amorphous Al2O3 film surface with an areal OH density of 7.2/nm², MoO2Cl2 adsorbed on a full inhibitor layer of butylsilane (bound by SiH3(nBu) + H* → SiC4H11* + H2; 2.7 per nm²), lateral cell area: 1.11 nm² by optB88-vdW//r2SCAN+rVV10 (remark: not checked against measurements; one patch of a glass that a learned potential made; the slab has a lower form) → energy change on adsorption of the intact molecule (negative if bound) -0.82 eV
amorphous HfO2 film surface with an areal OH density of 6.7/nm², HfCl4 adsorbed on a full inhibitor layer of dichlorodimethylsilane (bound by SiMe2Cl2 + H* → SiC2H6Cl* + HCl; 3.3 per nm²), less one molecule per cell,, lateral cell area: 1.19 nm² by HSE06-D3(BJ)//r2SCAN+rVV10 (remark: not checked against measurements; one patch of a glass that a learned potential made) → energy change on adsorption of the intact molecule (negative if bound) -1.32 eV